DFT results

Calculations on a germanium-for-hafnium substitution (GeHf) in 1T-HfS2 with HSE06 yield a distance from the Ge atom to its nearest neighbour, S (charge +2) of 2.21 Å, a displacement of the Ge atom from the lattice site (charge +2) of 0.79 Å, a distance from the Ge atom to its nearest neighbour, S (charge 0) of 2.41 Å, a displacement of the Ge atom from the lattice site (charge 0) of 0.01 Å, a distance from the Ge atom to its nearest neighbour, S (charge -1) of 2.48 Å and a displacement of the Ge atom from the lattice site (charge -1) of 0.01 Å. Calculations on a germanium-for-molybdenum substitution (GeMo) in 3R-MoS2 (space group R3m) with r2SCAN+rVV10 yield a distance from the Ge atom to its nearest neighbour, S (charge 0) of 2.42 Å, a displacement of the Ge atom from the lattice site (charge 0) of 0.02 Å, a distance from the Ge atom to its nearest neighbour, S (charge -1) of 2.41 Å, a displacement of the Ge atom from the lattice site (charge -1) of 0.00 Å, a distance from the Ge atom to its nearest neighbour, S (charge -2) of 2.42 Å and a displacement of the Ge atom from the lattice site (charge -2) of 0.01 Å. With r2SCAN+rVV10, we obtain for a germanium-for-cadmium substitution (GeCd) in wurtzite CdS (space group P63mc) a distance from the Ge atom to its nearest neighbour, S (charge +2) of 2.25 Å and a displacement of the Ge atom from the lattice site (charge +2) of 0.01 Å.